Calculated properties

Crystal; Space group; Case; Method; Result; experimental value
Cs3GeSe3; C2/c; -; r2SCAN+rVV10; "density 4.56 g/cm³; energy above competing phases -22 meV/atom; cohesive energy 3.28 eV/atom"; -
Hg5Te4S; Imm2; -; r2SCAN+rVV10; "density 7.85 g/cm³; energy above competing phases 21 meV/atom; cohesive energy 1.84 eV/atom; states at Fermi level 0.01 per eV per atom"; -
Cu8Sn3GeS12; P1; -; B3LYP; "density 4.34 g/cm³; energy above competing phases 3 meV/atom"; -
Y3Zr2N4; P-3m1; no spin; r2SCAN; "density 6.12 g/cm³; cohesive energy 6.48 eV/atom; states at Fermi level 0.475 per eV per atom"; -
Zr3GeO; Cmcm; -; r2SCAN+rVV10; "density 7.22 g/cm³; energy above competing phases 24 meV/atom; cohesive energy 6.63 eV/atom; states at Fermi level 0.35 per eV per atom"; -
InSn3Te4; P4/mmm; -; r2SCAN+rVV10; "density 6.52 g/cm³; energy above competing phases 20 meV/atom; cohesive energy 3.19 eV/atom; states at Fermi level 0.19 per eV per atom"; -
Zn2SbI; I-42d; -; r2SCAN+rVV10; "density 5.18 g/cm³; energy above competing phases 41 meV/atom; cohesive energy 2.12 eV/atom"; -
In2SbSe; I41/amd; -; r2SCAN; "density 6.75 g/cm³; energy above competing phases 104 meV/atom; cohesive energy 2.83 eV/atom; states at Fermi level 0.27 per eV per atom"; -
Cu2InAlS4; I-4; -; r2SCAN+rVV10; "density 4.22 g/cm³; energy above competing phases 4 meV/atom; cohesive energy 4.17 eV/atom"; -
BaMgGe; P4/nmm; -; r2SCAN+rVV10; "density 4.58 g/cm³; cohesive energy 3.36 eV/atom; states at Fermi level 0.079 per eV per atom"; density 4.56 g/cm³ (anti-PbFCl type, from cell volume, X-ray)
Mg3Pd3Zn2; R3m; -; r2SCAN+rVV10; "density 7.13 g/cm³; energy above competing phases 48 meV/atom; cohesive energy 3.30 eV/atom; states at Fermi level 0.32 per eV per atom"; -
anhydrite III (CaSO4); P6222; -; r2SCAN; "density 2.56 g/cm³; energy above competing phases 13 meV/atom; cohesive energy 5.09 eV/atom"; "density 2.61 g/cm³ (γ); CaSO4 (Cmcm): cohesive energy 2887.8 kJ/mol (298 K, enthalpy of atomisation at 298.15 K)"